Relaxed structures from a DFT study of these cases:
- bis(acetylacetonato)dioxomolybdenum adsorbed on amorphous Al2O3 with 7.2 OH per nm²
- the reaction O-H* + MoO2(acac)2 → O-MoO(OH)(acac)2* (MoO2(acac)2 = bis(acetylacetonato)dioxomolybdenum) on amorphous Al2O3 with 7.2 OH per nm²
- the reaction O-H* + MoO2(acac)2 → O-MoO2(acac)* + Hacac (MoO2(acac)2 = bis(acetylacetonato)dioxomolybdenum) on amorphous Al2O3 with 7.2 OH per nm²
- the reaction MoO2(acac)2 → MoO2(acac)* + acac* (MoO2(acac)2 = bis(acetylacetonato)dioxomolybdenum) on amorphous Al2O3 with 7.2 OH per nm²

They can include metastable forms and reference structures, such as a clean host or a free molecule. Learned potentials proposed many of the starting structures, and made any amorphous part.

A slab (Al72C10H42MoO128), relaxed in r2SCAN+rVV10 with the first 104 atoms held:
253
Lattice="14.9465 0 0 -0.4733 14.8365 0 0 0 35" pbc="T T F"
H 10.179 3.767 6
H 2.469 11.185 6
H 1.038 0.044 6.198
H 8.275 7.462 6.198
H 3.041 3.541 6.731
H 10.277 10.959 6.731
O 0.355 0.411 6.761
O 10.582 3.503 6.828
O 7.592 7.829 6.761
O 2.872 10.921 6.828
H 12.92 3.476 7.071
H 5.21 10.894 7.071
O 3.419 3.941 7.52
O 10.655 11.36 7.52
H 5.532 0.909 7.611
H 12.769 8.327 7.611
O 12.959 4.206 7.703
H 6.51 6.627 7.696
O 5.249 11.624 7.703
H 13.746 14.045 7.696
O 0.908 3.279 7.923
O 9.609 5.759 7.856
O 8.144 10.697 7.923
O 1.899 13.177 7.856
O 2.869 1.349 8.008
O 5.553 1.782 8.013
O 10.106 8.767 8.008
O 12.79 9.2 8.013
O 9.796 0.95 8.106
Al 0.861 1.464 8.097
Al 9.611 2.621 8.104
O 7.967 3.343 8.13
Al 11.228 4.802 8.081
O 2.086 8.368 8.106
Al 8.097 8.882 8.097
Al 1.901 10.039 8.104
O 0.257 10.761 8.13
Al 3.518 12.22 8.081
O 6.422 5.827 8.281
O 13.659 13.245 8.281
Al 8.092 5.105 8.485
Al 0.382 12.523 8.485
Al 4.02 2.601 8.626
O 11.853 6.381 8.639
Al 11.257 10.019 8.626
O 4.143 13.8 8.639
O 14.058 1.818 8.656
O 6.348 9.236 8.656
Al 2.06 4.405 8.78
Al 10.14 7.227 8.85
Al 9.296 11.824 8.78
Al 2.43 14.646 8.85
Al 14.329 3.702 8.858
Al 6.62 11.12 8.858
O 3.364 5.818 9.201
O 10.6 13.236 9.201
Al 6.812 2.434 9.336
O 10.482 3.667 9.326
Al 14.048 9.853 9.336
O 2.772 11.086 9.326
Al 10.332 0.011 9.432
O 1.192 0.202 9.424
Al 2.622 7.429 9.432
O 8.428 7.62 9.424
O 5.396 3.583 9.509
O 0.506 5.039 9.528
Al 5.085 5.312 9.5
O 12.633 11.001 9.509
O 7.743 12.458 9.528
Al 12.322 12.73 9.5
O 2.82 3.28 9.972
O 10.057 10.698 9.972
Al 12.64 7.015 10.114
Al 4.93 14.433 10.114
O 6.635 0.832 10.174
Al 13.199 1.684 10.16
O 8.344 5.219 10.245
O 13.872 8.251 10.174
Al 5.489 9.102 10.16
O 0.634 12.638 10.245
O 11.574 0.961 10.329
O 3.864 8.38 10.329
O 13.266 3.426 10.36
O 5.556 10.844 10.36
O 3.74 0.205 10.503
O 10.977 7.623 10.503
O 8.234 2.634 10.619
O 0.524 10.052 10.619
Al 7.493 6.852 10.739
O 1.411 7.275 10.674
Al -0.216 14.27 10.739
O 8.648 14.694 10.674
Al 9.451 3.925 10.782
Al 1.741 11.344 10.782
O 5.783 6.028 10.955
O 13.02 13.446 10.955
O 13.334 5.786 11.122
O 5.624 13.205 11.122
Al 0.322 5.853 11.183
Al 7.559 13.271 11.183
O 14.385 0.993 11.252
O 6.675 8.411 11.252
Al 7.978 1.094 11.604
Al 0.268 8.512 11.604
Al 2.663 3.552 11.64
Al 9.892 10.979 11.644
Al 12.504 4.336 11.702
Al 4.813 11.743 11.724
O 3.003 11.892 11.947
O 10.7 4.453 11.958
Al 2.93 0.402 12.085
Al 11.049 0.898 12.075
Al 10.181 7.834 12.09
Al 3.345 8.346 12.082
O 1.128 4.365 12.203
O 8.621 6.948 12.207
O 8.365 11.802 12.21
O 0.896 14.361 12.218
O 9.554 1.707 12.546
O 4.013 4.329 12.498
O 11.248 11.755 12.501
O 2.834 2.098 12.581
O 0.14 6.917 12.623
O 1.84 9.112 12.571
O 10.076 9.528 12.585
O 7.387 14.342 12.613
O 12.354 2.011 12.682
Al 5.185 5.758 12.676
O 4.66 9.458 12.653
Al 12.428 13.161 12.69
O 6.637 1.688 12.77
O 13.876 9.121 12.77
Al 13.959 1.231 12.897
Al 6.252 8.653 12.903
O 3.721 6.914 13.05
O 10.944 14.322 13.067
O 11.386 7.2 13.179
O 3.634 14.578 13.193
O 6.646 4.763 13.31
O 13.887 12.186 13.337
O 12.691 4.513 13.512
O 6.231 7.051 13.518
O 5.013 11.95 13.528
O 13.461 14.481 13.537
Al 7.84 6.294 13.717
Al 0.11 13.709 13.723
Al 5.404 0.755 13.772
Al 6.586 3.114 13.775
Al 10.807 4.86 13.827
Al 12.675 8.199 13.772
Al 13.897 10.527 13.849
Al 3.199 12.336 13.818
Al 0.677 3.827 13.882
Al 7.902 11.275 13.901
O 14.475 2.499 13.968
Al 3.649 3.416 14.033
O 6.789 9.922 13.958
Al 10.905 10.828 14.028
Al 9.512 2.032 14.27
Al 0.345 6.874 14.328
Al 1.791 9.488 14.313
O 1.43 12.608 14.342
Al 7.538 14.271 14.318
O 9.141 5.24 14.379
Al 4.855 10.248 14.432
O 5.05 2.445 14.489
Al 12.552 2.773 14.458
O 10.789 3.16 14.543
O 12.299 9.859 14.517
O 3.092 10.618 14.524
H 1.031 11.706 14.661
O 8.081 2.973 14.766
O 2.048 3.099 14.802
H 8.481 3.927 14.798
O 0.106 5.195 14.809
O 0.377 10.342 14.809
O 9.301 10.546 14.799
O 9.459 0.344 14.85
O 3.922 5.07 14.901
Al 3.51 6.987 14.914
O 13.629 7.212 14.92
O 1.794 7.749 14.882
O 11.203 12.498 14.917
O 7.361 12.623 14.868
Al 10.698 14.371 14.927
O 5.913 14.673 14.891
O 1.311 0.044 14.952
O 8.477 7.499 14.951
Al 13.158 5.425 15.089
O 4.586 8.519 15.142
O 12.271 1.064 15.202
O 11.405 5.74 15.358
Al 5.485 12.905 15.435
O 3.681 13.173 15.396
Al 1.551 1.623 15.694
Al 8.79 9.063 15.668
Al 9.801 6.451 15.766
O 13.111 3.767 15.944
H 3.917 5.035 15.874
H 11.203 12.416 15.884
Al 2.136 13.907 15.877
O 5.399 11.119 15.958
H 12.51 0.998 16.135
H 4.851 8.451 16.067
H 13.922 3.386 16.34
O 3.046 0.848 16.394
O 10.277 8.234 16.355
H 6.203 10.745 16.372
H 11.148 8.581 16.551
O 3.615 6.674 16.689
O 10.619 14.109 16.712
O 0.374 2.198 16.836
O 7.665 9.642 16.865
H 3.639 1.052 17.122
H 10.4 1.794 17.058
H 4.24 3.167 17.117
H 9.805 14.442 17.101
O 9.097 5.722 17.191
O 5.841 13.495 17.191
H 9.804 3.488 17.266
H 2.994 7.132 17.254
O 1.382 13.247 17.274
H 7.36 9.019 17.525
H 0.153 1.621 17.569
H 1.694 12.418 17.635
C 9.781 2.468 17.65
O 8.237 0.682 17.811
C 8.395 1.939 17.784
H 7.547 3.904 17.767
H 5.237 4.456 17.824
C 7.321 2.852 17.898
C 6.013 2.459 18.027
C 4.888 3.434 17.957
H 9.328 6.097 18.04
O 5.628 1.22 18.218
H 10.272 12.659 18.56
H 10.218 2.482 18.657
Mo 6.099 14.368 18.677
H 4.28 3.368 18.862
O 7.633 13.218 19.186
H 9.34 11.426 19.415
C 9.802 12.406 19.52
O 4.895 13.798 19.702
C 8.764 13.439 19.773
O 7.35 0.684 20.303
H 10.569 12.402 20.292
C 9.01 14.557 20.554
C 8.505 0.691 20.824
H 9.977 14.646 21.026
H 8.616 2.757 21.272
C 8.785 1.806 21.781
H 9.797 1.772 22.176
H 8.068 1.757 22.603

A slab (Al72C10H42MoO128), relaxed in r2SCAN+rVV10 with the first 104 atoms held:
253
Lattice="14.9465 0 0 -0.4733 14.8365 0 0 0 35" pbc="T T F"
H 10.179 3.767 6
H 2.469 11.185 6
H 1.038 0.044 6.198
H 8.275 7.462 6.198
H 3.041 3.541 6.731
H 10.277 10.959 6.731
O 0.355 0.411 6.761
O 10.582 3.503 6.828
O 7.592 7.829 6.761
O 2.872 10.921 6.828
H 12.92 3.476 7.071
H 5.21 10.894 7.071
O 3.419 3.941 7.52
O 10.655 11.36 7.52
H 5.532 0.909 7.611
H 12.769 8.327 7.611
O 12.959 4.206 7.703
H 6.51 6.627 7.696
O 5.249 11.624 7.703
H 13.746 14.045 7.696
O 0.908 3.279 7.923
O 9.609 5.759 7.856
O 8.144 10.697 7.923
O 1.899 13.177 7.856
O 2.869 1.349 8.008
O 5.553 1.782 8.013
O 10.106 8.767 8.008
O 12.79 9.2 8.013
O 9.796 0.95 8.106
Al 0.861 1.464 8.097
Al 9.611 2.621 8.104
O 7.967 3.343 8.13
Al 11.228 4.802 8.081
O 2.086 8.368 8.106
Al 8.097 8.882 8.097
Al 1.901 10.039 8.104
O 0.257 10.761 8.13
Al 3.518 12.22 8.081
O 6.422 5.827 8.281
O 13.659 13.245 8.281
Al 8.092 5.105 8.485
Al 0.382 12.523 8.485
Al 4.02 2.601 8.626
O 11.853 6.381 8.639
Al 11.257 10.019 8.626
O 4.143 13.8 8.639
O 14.058 1.818 8.656
O 6.348 9.236 8.656
Al 2.06 4.405 8.78
Al 10.14 7.227 8.85
Al 9.296 11.824 8.78
Al 2.43 14.646 8.85
Al 14.329 3.702 8.858
Al 6.62 11.12 8.858
O 3.364 5.818 9.201
O 10.6 13.236 9.201
Al 6.812 2.434 9.336
O 10.482 3.667 9.326
Al 14.048 9.853 9.336
O 2.772 11.086 9.326
Al 10.332 0.011 9.432
O 1.192 0.202 9.424
Al 2.622 7.429 9.432
O 8.428 7.62 9.424
O 5.396 3.583 9.509
O 0.506 5.039 9.528
Al 5.085 5.312 9.5
O 12.633 11.001 9.509
O 7.743 12.458 9.528
Al 12.322 12.73 9.5
O 2.82 3.28 9.972
O 10.057 10.698 9.972
Al 12.64 7.015 10.114
Al 4.93 14.433 10.114
O 6.635 0.832 10.174
Al 13.199 1.684 10.16
O 8.344 5.219 10.245
O 13.872 8.251 10.174
Al 5.489 9.102 10.16
O 0.634 12.638 10.245
O 11.574 0.961 10.329
O 3.864 8.38 10.329
O 13.266 3.426 10.36
O 5.556 10.844 10.36
O 3.74 0.205 10.503
O 10.977 7.623 10.503
O 8.234 2.634 10.619
O 0.524 10.052 10.619
Al 7.493 6.852 10.739
O 1.411 7.275 10.674
Al -0.216 14.27 10.739
O 8.648 14.694 10.674
Al 9.451 3.925 10.782
Al 1.741 11.344 10.782
O 5.783 6.028 10.955
O 13.02 13.446 10.955
O 13.334 5.786 11.122
O 5.624 13.205 11.122
Al 0.322 5.853 11.183
Al 7.559 13.271 11.183
O 14.385 0.993 11.252
O 6.675 8.411 11.252
Al 7.978 1.094 11.604
Al 0.268 8.512 11.604
Al 2.66 3.549 11.641
Al 9.89 10.972 11.645
Al 12.511 4.331 11.698
Al 4.812 11.744 11.723
O 3.003 11.895 11.945
O 10.707 4.466 11.953
Al 2.93 0.4 12.085
Al 11.047 0.906 12.078
Al 10.174 7.827 12.086
Al 3.343 8.349 12.081
O 1.124 4.367 12.201
O 8.618 6.93 12.218
O 8.361 11.799 12.206
O 0.894 14.36 12.217
O 9.556 1.712 12.545
O 4.003 4.335 12.495
O 11.243 11.753 12.504
O 2.83 2.095 12.579
O 0.137 6.92 12.623
O 1.837 9.114 12.571
O 10.071 9.515 12.579
O 7.388 14.342 12.614
O 6.617 1.697 12.747
O 12.36 2.024 12.676
Al 5.178 5.753 12.679
O 4.657 9.467 12.651
Al 12.426 13.166 12.689
O 13.862 9.119 12.764
Al 13.962 1.236 12.897
Al 6.244 8.664 12.899
O 3.719 6.919 13.05
O 10.954 14.327 13.063
O 11.369 7.179 13.186
O 3.631 14.571 13.195
O 6.638 4.769 13.329
O 13.878 12.186 13.342
O 12.701 4.527 13.509
O 6.22 7.066 13.523
O 5.015 11.951 13.528
O 13.464 14.486 13.537
Al 7.802 6.285 13.711
Al 0.109 13.714 13.725
Al 5.405 0.766 13.761
Al 6.634 3.102 13.816
Al 10.842 4.865 13.805
Al 12.665 8.194 13.762
Al 13.89 10.524 13.848
Al 3.2 12.353 13.814
Al 0.684 3.83 13.883
Al 7.893 11.288 13.896
O 14.475 2.507 13.968
Al 3.664 3.42 14.033
O 6.8 9.915 13.964
Al 10.904 10.844 14.037
Al 9.479 2.056 14.281
Al 0.345 6.881 14.327
Al 1.789 9.494 14.313
O 1.427 12.611 14.336
Al 7.54 14.288 14.321
O 9.114 5.176 14.36
Al 4.846 10.255 14.436
O 5.053 2.446 14.493
Al 12.551 2.772 14.458
O 10.796 3.174 14.524
O 12.288 9.852 14.519
O 3.086 10.628 14.52
H 8.687 4.25 14.658
H 1.034 11.715 14.658
O 9.474 0.343 14.843
O 8.083 2.947 14.77
O 2.057 3.105 14.799
O 0.11 5.2 14.81
O 0.368 10.332 14.806
O 9.293 10.548 14.786
O 3.929 5.08 14.897
Al 3.509 6.991 14.916
O 13.621 7.211 14.915
O 1.792 7.754 14.883
O 11.195 12.502 14.922
O 7.362 12.634 14.869
Al 10.696 14.384 14.924
O 5.907 14.674 14.884
O 1.313 0.048 14.955
O 8.516 7.448 14.951
Al 13.169 5.425 15.087
O 4.582 8.528 15.142
O 12.278 1.072 15.201
O 11.394 5.743 15.352
Al 5.485 12.915 15.432
O 3.678 13.175 15.399
Al 8.773 9.058 15.631
Al 1.558 1.629 15.693
Al 9.855 6.512 15.821
O 13.109 3.777 15.945
H 3.941 5.039 15.87
H 11.189 12.436 15.892
Al 2.137 13.912 15.883
O 5.397 11.125 15.955
H 12.528 0.996 16.13
H 4.863 8.456 16.062
H 13.92 3.393 16.339
O 10.301 8.29 16.325
O 3.043 0.85 16.403
H 11.168 8.683 16.439
H 6.191 10.742 16.377
O 3.618 6.678 16.688
O 10.636 14.119 16.713
O 0.373 2.211 16.826
O 7.639 9.59 16.835
H 3.663 1.062 17.106
H 10.383 1.768 17.072
H 4.201 3.184 17.117
H 9.763 3.461 17.124
H 9.814 14.434 17.1
O 9.12 5.796 17.224
O 5.83 13.497 17.191
H 3.018 7.153 17.262
O 1.372 13.239 17.266
H 7.402 8.972 17.527
H 0.161 1.643 17.569
C 9.746 2.479 17.597
H 1.704 12.427 17.646
C 8.361 1.948 17.745
H 7.508 3.913 17.726
O 8.208 0.693 17.789
H 5.203 4.467 17.829
C 7.287 2.861 17.865
C 5.982 2.469 18.007
C 4.855 3.443 17.955
H 9.617 5.78 18.041
O 5.598 1.227 18.197
H 10.16 2.588 18.607
H 10.263 12.688 18.59
Mo 6.075 14.384 18.671
H 4.254 3.368 18.864
O 7.617 13.248 19.196
H 9.332 11.466 19.463
C 9.788 12.451 19.552
O 4.873 13.812 19.698
C 8.744 13.483 19.784
O 7.317 0.722 20.283
H 10.552 12.463 20.326
C 8.983 14.613 20.55
C 8.472 0.744 20.806
H 9.948 14.713 21.023
H 8.564 2.817 21.229
C 8.742 1.873 21.748
H 9.755 1.853 22.143
H 8.028 1.827 22.572

A slab (Al72C10H42MoO128), relaxed in r2SCAN+rVV10 with the first 104 atoms held:
253
Lattice="14.9465 0 0 -0.4733 14.8365 0 0 0 35" pbc="T T F"
H 10.179 3.767 6
H 2.469 11.185 6
H 1.038 0.044 6.198
H 8.275 7.462 6.198
H 3.041 3.541 6.731
H 10.277 10.959 6.731
O 0.355 0.411 6.761
O 10.582 3.503 6.828
O 7.592 7.829 6.761
O 2.872 10.921 6.828
H 12.92 3.476 7.071
H 5.21 10.894 7.071
O 3.419 3.941 7.52
O 10.655 11.36 7.52
H 5.532 0.909 7.611
H 12.769 8.327 7.611
O 12.959 4.206 7.703
H 6.51 6.627 7.696
O 5.249 11.624 7.703
H 13.746 14.045 7.696
O 0.908 3.279 7.923
O 9.609 5.759 7.856
O 8.144 10.697 7.923
O 1.899 13.177 7.856
O 2.869 1.349 8.008
O 5.553 1.782 8.013
O 10.106 8.767 8.008
O 12.79 9.2 8.013
O 9.796 0.95 8.106
Al 0.861 1.464 8.097
Al 9.611 2.621 8.104
O 7.967 3.343 8.13
Al 11.228 4.802 8.081
O 2.086 8.368 8.106
Al 8.097 8.882 8.097
Al 1.901 10.039 8.104
O 0.257 10.761 8.13
Al 3.518 12.22 8.081
O 6.422 5.827 8.281
O 13.659 13.245 8.281
Al 8.092 5.105 8.485
Al 0.382 12.523 8.485
Al 4.02 2.601 8.626
O 11.853 6.381 8.639
Al 11.257 10.019 8.626
O 4.143 13.8 8.639
O 14.058 1.818 8.656
O 6.348 9.236 8.656
Al 2.06 4.405 8.78
Al 10.14 7.227 8.85
Al 9.296 11.824 8.78
Al 2.43 14.646 8.85
Al 14.329 3.702 8.858
Al 6.62 11.12 8.858
O 3.364 5.818 9.201
O 10.6 13.236 9.201
Al 6.812 2.434 9.336
O 10.482 3.667 9.326
Al 14.048 9.853 9.336
O 2.772 11.086 9.326
Al 10.332 0.011 9.432
O 1.192 0.202 9.424
Al 2.622 7.429 9.432
O 8.428 7.62 9.424
O 5.396 3.583 9.509
O 0.506 5.039 9.528
Al 5.085 5.312 9.5
O 12.633 11.001 9.509
O 7.743 12.458 9.528
Al 12.322 12.73 9.5
O 2.82 3.28 9.972
O 10.057 10.698 9.972
Al 12.64 7.015 10.114
Al 4.93 14.433 10.114
O 6.635 0.832 10.174
Al 13.199 1.684 10.16
O 8.344 5.219 10.245
O 13.872 8.251 10.174
Al 5.489 9.102 10.16
O 0.634 12.638 10.245
O 11.574 0.961 10.329
O 3.864 8.38 10.329
O 13.266 3.426 10.36
O 5.556 10.844 10.36
O 3.74 0.205 10.503
O 10.977 7.623 10.503
O 8.234 2.634 10.619
O 0.524 10.052 10.619
Al 7.493 6.852 10.739
O 1.411 7.275 10.674
Al -0.216 14.27 10.739
O 8.648 14.694 10.674
Al 9.451 3.925 10.782
Al 1.741 11.344 10.782
O 5.783 6.028 10.955
O 13.02 13.446 10.955
O 13.334 5.786 11.122
O 5.624 13.205 11.122
Al 0.322 5.853 11.183
Al 7.559 13.271 11.183
O 14.385 0.993 11.252
O 6.675 8.411 11.252
Al 7.978 1.094 11.604
Al 0.268 8.512 11.604
Al 2.663 3.552 11.64
Al 9.892 10.979 11.644
Al 12.504 4.336 11.702
Al 4.813 11.743 11.724
O 3.003 11.893 11.946
O 10.7 4.453 11.958
Al 2.93 0.402 12.085
Al 11.049 0.898 12.075
Al 10.181 7.834 12.09
Al 3.346 8.346 12.082
O 1.128 4.365 12.202
O 8.621 6.948 12.207
O 8.365 11.802 12.21
O 0.896 14.361 12.217
O 9.554 1.707 12.545
O 4.014 4.329 12.498
O 11.248 11.756 12.5
O 2.834 2.098 12.581
O 0.141 6.917 12.623
O 1.841 9.112 12.571
O 10.077 9.527 12.584
O 7.387 14.342 12.613
O 12.354 2.012 12.682
Al 5.186 5.758 12.677
O 4.661 9.459 12.653
Al 12.428 13.161 12.691
O 6.637 1.688 12.769
O 13.876 9.121 12.77
Al 13.959 1.231 12.897
Al 6.252 8.653 12.904
O 3.722 6.914 13.05
O 10.944 14.322 13.067
O 11.386 7.2 13.179
O 3.634 14.577 13.192
O 6.647 4.763 13.31
O 13.887 12.186 13.336
O 12.691 4.513 13.512
O 6.232 7.052 13.518
O 5.013 11.952 13.528
O 13.461 14.481 13.537
Al 7.84 6.295 13.717
Al 0.11 13.709 13.723
Al 5.404 0.755 13.772
Al 6.586 3.114 13.775
Al 10.807 4.86 13.827
Al 12.675 8.2 13.772
Al 13.898 10.527 13.848
Al 3.199 12.338 13.818
Al 0.677 3.827 13.882
Al 7.902 11.275 13.901
O 14.475 2.5 13.968
Al 3.65 3.417 14.033
O 6.789 9.922 13.959
Al 10.906 10.828 14.027
Al 9.512 2.032 14.27
Al 0.346 6.875 14.328
Al 1.791 9.489 14.313
O 1.43 12.608 14.341
Al 7.538 14.271 14.318
O 9.141 5.24 14.379
Al 4.856 10.248 14.432
O 5.05 2.445 14.489
Al 12.552 2.774 14.458
O 10.789 3.16 14.543
O 12.3 9.86 14.516
O 3.092 10.619 14.524
H 1.032 11.706 14.66
O 9.459 0.345 14.85
O 8.081 2.973 14.766
O 2.049 3.099 14.801
H 8.481 3.926 14.799
O 0.106 5.195 14.809
O 0.378 10.342 14.808
O 9.302 10.546 14.798
O 3.923 5.07 14.9
Al 3.511 6.988 14.915
O 13.63 7.212 14.92
O 1.794 7.75 14.882
O 11.205 12.499 14.916
O 7.362 12.623 14.869
Al 10.698 14.371 14.928
O 5.913 14.673 14.891
O 1.311 0.045 14.952
O 8.478 7.5 14.952
Al 13.158 5.425 15.089
O 4.587 8.519 15.141
O 12.271 1.065 15.202
O 11.405 5.74 15.358
Al 5.485 12.905 15.437
O 3.68 13.174 15.397
Al 1.551 1.623 15.694
Al 8.791 9.064 15.669
Al 9.801 6.45 15.766
O 13.111 3.767 15.944
H 3.918 5.034 15.873
H 11.207 12.417 15.883
Al 2.135 13.907 15.877
O 5.399 11.119 15.958
H 12.514 0.998 16.134
H 4.862 8.449 16.063
H 13.922 3.386 16.341
O 3.045 0.848 16.396
O 10.277 8.233 16.354
H 6.202 10.746 16.373
H 11.143 8.579 16.576
O 3.616 6.67 16.688
O 10.62 14.107 16.711
O 0.372 2.199 16.835
O 7.67 9.648 16.866
H 3.638 1.052 17.124
H 10.395 1.791 17.054
H 4.241 3.166 17.113
H 9.808 14.441 17.105
O 9.097 5.719 17.19
O 5.84 13.493 17.192
H 9.802 3.485 17.271
H 3.005 7.135 17.259
O 1.38 13.246 17.273
H 7.375 9.035 17.541
H 0.156 1.627 17.573
H 1.688 12.416 17.633
C 9.779 2.463 17.651
O 8.234 0.677 17.814
C 8.392 1.934 17.787
H 7.546 3.9 17.768
H 5.236 4.454 17.824
C 7.319 2.848 17.899
C 6.011 2.456 18.026
C 4.886 3.432 17.955
H 9.326 6.093 18.04
O 5.624 1.218 18.216
H 10.245 12.637 18.558
H 10.22 2.471 18.656
Mo 6.093 14.365 18.68
H 4.276 3.365 18.859
O 7.624 13.216 19.196
H 9.33 11.419 19.453
C 9.792 12.403 19.531
O 4.886 13.795 19.701
C 8.756 13.439 19.782
O 7.342 0.686 20.305
H 10.571 12.414 20.29
C 9.002 14.558 20.559
C 8.498 0.695 20.825
H 9.969 14.648 21.031
H 8.663 2.763 21.239
C 8.78 1.817 21.772
H 9.777 1.76 22.203
H 8.033 1.81 22.568
